Calculated properties

non-crystalline In–Ga–Zn oxide with [In]:[Ga]:[Zn] = 1:2:1, In atom (bonded to 5 O; to 4 O without the defect; 3.92 Å from the defect) at an O vacancy holding one H (charge -1; as H on metal; the missing O was bonded to 2 In and 1 Ga; nearest metals Ga at 1.6 Å, In at 1.9 Å, In at 2.3 Å, In at 3.2 Å and Zn at 3.3 Å) by LAK on r2SCAN geometries (remark: such values missed their lab check, which had only other elements; a learned potential made the glass; metals trap two of the electrons, and in HSE06 such forms are almost never as stable as charge +1) → C_Q(¹¹⁵In) -411 MHz
non-crystalline InGaZnO4 formed by cooling at 270 kelvin per picosecond, In atom (bonded to 5 O and 1 H; to 6 O without the defect; 2.21 Å from the defect) at an O vacancy holding one H (charge -1; as H on metal; the missing O was bonded to 2 In, 1 Ga and 1 Zn; nearest metals Ga at 1.8 Å, Zn at 1.9 Å, In at 2.3 Å, In at 3.5 Å and In at 3.6 Å) by r2SCAN (remark: such values missed their lab check, which had only other elements; a learned potential made the glass; metals trap two of the electrons, and in HSE06 such forms are almost never as stable as charge +1; includes a lasting rearrangement of the glass) → C_Q(¹¹⁵In) 200 MHz, asymmetry parameter of the nuclear quadrupole interaction 0.16
non-crystalline In–Ga–Zn oxide with [In]:[Ga]:[Zn] = 4:2:3, In atom (bonded to 6 O at 2.10 to 2.21 Å), pristine, quenched model 4 by r2SCAN with semicore states (remark: such values missed their lab check, which had only other elements; a learned potential made the glass) → C_Q(¹¹⁵In) 126 MHz
amorphous In-Ga-Zn oxide (In:Ga:Zn = 3:1:2), In atom (bonded to 5 O; 3.03 Å from the defect) at an O vacancy holding two H (charge +2; as one H on metal and a hydroxyl; the missing O was bonded to 1 In, 1 Ga and 2 Zn; nearest metals Zn at 1.7 Å, Ga at 2.0 Å, Zn at 2.1 Å, In at 3.0 Å and Ga at 3.4 Å) by LAK on r2SCAN geometries (remark: such values missed their lab check, which had only other elements; a learned potential made the glass; includes a lasting rearrangement of the glass) → C_Q(¹¹⁵In) 388 MHz
non-crystalline In–Ga–Zn oxide with [In]:[Ga]:[Zn] = 2:1:1, In atom (bonded to 6 O at 2.10 to 2.60 Å), pristine, quenched model 7 by r2SCAN (remark: such values missed their lab check, which had only other elements; a learned potential made the glass) → C_Q(¹¹⁵In) 149 MHz, asymmetry parameter of the nuclear quadrupole interaction 0.66
a-InGaO (In:Ga = 1:1), In atom (neighbours O at 2.12, 2.12, 2.14 and 2.27 Å; H at 1.78 and 2.34 Å; nearest metal Ga at 3.07 Å; 1.78 Å from the defect) at an O vacancy holding two H (charge 0; as two H on metals; the missing O was bonded to 2 In and 1 Ga; nearest metals Ga at 1.9 Å, In at 2.1 Å, In at 2.2 Å, Ga at 3.6 Å and In at 3.7 Å) by LAK on r2SCAN geometries (remark: such values missed their lab check, which had only other elements; a learned potential made the glass) → C_Q(¹¹⁵In) -336 MHz, asymmetry parameter of the nuclear quadrupole interaction 0.63
amorphous In-Ga oxide (In:Ga = 2:1), In atom (with a share of the trapped electrons; neighbours O at 2.05, 2.14, 2.18 and 2.20 Å; nearest metal In at 2.78 Å; 4.86 Å from the defect) at interstitial H (charge -1; as a hydroxyl; nearest metals Ga at 2.4 Å, In at 2.5 Å, Ga at 2.6 Å, In at 2.6 Å and In at 2.7 Å) by r2SCAN (remark: such values missed their lab check, which had only other elements; a learned potential made the glass; metals trap two of the electrons, and in HSE06 such forms are almost never as stable as charge +1) → C_Q(¹¹⁵In) -133 MHz, asymmetry parameter of the nuclear quadrupole interaction 0.88
non-crystalline In–Ga–Zn oxide with [In]:[Ga]:[Zn] = 2:1:2, In atom (bonded to 5 O; 2.62 Å from the defect) at an O vacancy holding two H (charge +2; as one H on metal and a hydroxyl; the missing O was bonded to 1 In, 1 Ga and 2 Zn; nearest metals Zn at 1.8 Å, Zn at 2.0 Å, Ga at 2.2 Å, In at 2.9 Å and Zn at 3.3 Å) by HSE06 on r2SCAN geometries (remark: such values missed their lab check, which had only other elements; a learned potential made the glass; the sign means little, as η is near 1) → C_Q(¹¹⁵In) -196 MHz
a-InZnO (In:Zn = 1:3), In atom (bonded to 6 O at 2.12 to 2.26 Å), pristine, quenched model 4 by HSE06 on r2SCAN geometries (remark: such values missed their lab check, which had only other elements; a learned potential made the glass) → C_Q(¹¹⁵In) 170 MHz
non-crystalline In–Ga–Zn oxide with [In]:[Ga]:[Zn] = 10:1:1, In atom (with a share of the trapped electrons; neighbours O at 2.08, 2.16, 2.30 and 2.34 Å; nearest metal Ga at 3.25 Å; 1.74 Å from the defect) at an O vacancy (charge 0; the missing O was bonded to 4 In; nearest metals In at 1.7 Å, In at 2.3 Å, In at 2.6 Å, In at 2.7 Å and Ga at 3.4 Å) by LAK on r2SCAN geometries (remark: such values missed their lab check, which had only other elements; a learned potential made the glass; it may ionize in a larger cell; the sign means little, as η is near 1) → C_Q(¹¹⁵In) 193 MHz, asymmetry parameter of the nuclear quadrupole interaction 0.93
non-crystalline In–Ga–Zn oxide with [In]:[Ga]:[Zn] = 5:1:6, In atom (bonded to 5 O; to 6 O without the defect; 2.45 Å from the defect) at an O vacancy (charge +2; the missing O was bonded to 2 In and 1 Zn; nearest metals Zn at 2.1 Å, In at 2.4 Å, In at 2.4 Å, Zn at 3.0 Å and In at 3.3 Å) by HSE06 on r2SCAN geometries (remark: such values missed their lab check, which had only other elements; a learned potential made the glass; includes a lasting rearrangement of the glass) → C_Q(¹¹⁵In) 140 MHz
non-crystalline In–Ga–Zn oxide with [In]:[Ga]:[Zn] = 1:1:2, In atom (bonded to 4 O at 2.03 to 2.15 Å), pristine, quenched model 4 by r2SCAN (remark: such values missed their lab check, which had only other elements; a learned potential made the glass) → C_Q(¹¹⁵In) -246 MHz, asymmetry parameter of the nuclear quadrupole interaction 0.89
a-InGaO (In:Ga = 3:1), In atom (bonded to 6 O; 3.01 Å from the defect) at interstitial H (charge +1; as a hydroxyl; nearest metals In at 2.7 Å, In at 2.8 Å, In at 2.8 Å, In at 3.0 Å and In at 3.0 Å) by HSE06 on r2SCAN geometries (remark: such values missed their lab check, which had only other elements; a learned potential made the glass; includes a lasting rearrangement of the glass) → C_Q(¹¹⁵In) -180 MHz
amorphous In-Ga-Zn oxide (In:Ga:Zn = 1:4:1), In atom (bonded to 5 O; 4.00 Å from the defect) at an O vacancy holding one H (charge +1; as H on metal; the missing O was bonded to 3 Ga; nearest metals Ga at 1.8 Å, Ga at 2.0 Å, Ga at 2.1 Å, Ga at 2.8 Å and Ga at 3.4 Å) by LAK on r2SCAN geometries (remark: such values missed their lab check, which had only other elements; a learned potential made the glass) → C_Q(¹¹⁵In) -275 MHz
non-crystalline In–Ga–Zn oxide with [In]:[Ga]:[Zn] = 4:1:1, In atom (bonded to 6 O at 2.08 to 2.46 Å), pristine, quenched model 3 by r2SCAN (remark: such values missed their lab check, which had only other elements; a learned potential made the glass) → C_Q(¹¹⁵In) -112 MHz, asymmetry parameter of the nuclear quadrupole interaction 0.37
amorphous In-Ga-Zn oxide (In:Ga:Zn = 1:1:4), In atom (bonded to 6 O; 3.77 Å from the defect) at interstitial H (charge -1; as H on metal; nearest metals Zn at 1.6 Å, Zn at 1.7 Å, Zn at 2.9 Å, Ga at 3.2 Å and In at 3.5 Å) by r2SCAN (remark: such values missed their lab check, which had only other elements; a learned potential made the glass; usually not the lowest form at this charge; includes a lasting rearrangement of the glass; the sign means little, as η is near 1) → C_Q(¹¹⁵In) 154 MHz, asymmetry parameter of the nuclear quadrupole interaction 1
a-InZnO (In:Zn = 5:1), In atom (bonded to 5 O; 2.74 Å from the defect) at an O vacancy (charge +2; the missing O was bonded to 3 In; nearest metals In at 2.0 Å, In at 2.3 Å, In at 2.7 Å, In at 3.2 Å and In at 3.3 Å) by LAK on r2SCAN geometries (remark: such values missed their lab check, which had only other elements; a learned potential made the glass) → C_Q(¹¹⁵In) 356 MHz
a-InZnO (In:Zn = 1:1), In atom (bonded to 5 O; 3.80 Å from the defect) at an O vacancy (charge +2; the missing O was bonded to 1 In and 3 Zn; nearest metals Zn at 2.3 Å, Zn at 2.3 Å, Zn at 2.5 Å, In at 2.5 Å and Zn at 3.0 Å) by HSE06 on r2SCAN geometries (remark: such values missed their lab check, which had only other elements; a learned potential made the glass) → C_Q(¹¹⁵In) -272 MHz
non-crystalline In–Ga–Zn oxide with [In]:[Ga]:[Zn] = 3:1:1, In atom (bonded to 6 O; 3.38 Å from the defect) at interstitial H (charge -1; as H on metal; nearest metals Ga at 1.7 Å, In at 1.8 Å, Zn at 2.7 Å, In at 3.2 Å and In at 3.3 Å) by LAK on r2SCAN geometries (remark: such values missed their lab check, which had only other elements; a learned potential made the glass; usually not the lowest form at this charge) → C_Q(¹¹⁵In) 167 MHz
non-crystalline In–Ga–Zn oxide with [In]:[Ga]:[Zn] = 2:3:1, In atom (bonded to 5 O and 1 H; to 5 O without the defect; 2.06 Å from the defect) at interstitial H (charge -1; as H on metal; nearest metals In at 1.8 Å, In at 2.1 Å, Ga at 2.9 Å, In at 3.0 Å and Ga at 3.4 Å) by r2SCAN (remark: such values missed their lab check, which had only other elements; a learned potential made the glass; usually not the lowest form at this charge) → C_Q(¹¹⁵In) -239 MHz, asymmetry parameter of the nuclear quadrupole interaction 0.56
a-InGaO (In:Ga = 1:2), In atom (bonded to 6 O at 2.17 to 2.26 Å), pristine, quenched model 2 by LAK on r2SCAN geometries (remark: such values missed their lab check, which had only other elements; a learned potential made the glass) → C_Q(¹¹⁵In) 135 MHz
non-crystalline In–Ga–Zn oxide with [In]:[Ga]:[Zn] = 2:1:3, In atom (bonded to 5 O; 3.14 Å from the defect) at an O vacancy (charge +2; the missing O was bonded to 1 In and 2 Zn; nearest metals Zn at 2.2 Å, Zn at 2.3 Å, In at 2.4 Å, Zn at 3.1 Å and In at 3.1 Å) by r2SCAN (remark: such values missed their lab check, which had only other elements; a learned potential made the glass) → C_Q(¹¹⁵In) -274 MHz, asymmetry parameter of the nuclear quadrupole interaction 0.89
non-crystalline In–Ga–Zn oxide with [In]:[Ga]:[Zn] = 1:3:6, In atom (bonded to 6 O; 3.78 Å from the defect) at an O vacancy holding one H (charge -1; as H on metal; the missing O was bonded to 1 In, 1 Ga and 2 Zn; nearest metals Ga at 1.9 Å, Zn at 2.0 Å, Zn at 2.3 Å, In at 2.9 Å and Zn at 3.5 Å) by LAK on r2SCAN geometries (remark: such values missed their lab check, which had only other elements; a learned potential made the glass; it may ionize in a larger cell; metals trap two of the electrons, and in HSE06 such forms are almost never as stable as charge +1; the sign means little, as η is near 1) → C_Q(¹¹⁵In) 191 MHz
non-crystalline In–Ga–Zn oxide with [In]:[Ga]:[Zn] = 5:1:3, In atom (bonded to 6 O; 3.87 Å from the defect) at an O vacancy holding one H (charge +1; as H on metal; the missing O was bonded to 2 In and 1 Zn; nearest metals In at 2.1 Å, In at 2.1 Å, Zn at 2.2 Å, In at 3.2 Å and Zn at 3.2 Å) by r2SCAN (remark: such values missed their lab check, which had only other elements; a learned potential made the glass) → C_Q(¹¹⁵In) 167 MHz, asymmetry parameter of the nuclear quadrupole interaction 0.54